DFT results

Pr₃ZnPO₄ (space group R-3m) / HSE06 (remark: 4f levels left out) / calculated energy gap 2.44 eV
Pt₂AuGa (space group P2/m), (101) facet / r2SCAN / surface energy σ 1.25 J/m²
NbVO₅ (space group P2₁/c) / r²SCAN+rVV10 / V/N 15.8 Å3/atom
Y2Ru2SnC (space group Immm) / PBEsol / magnetization M 0.00 Bohr magnetons per atom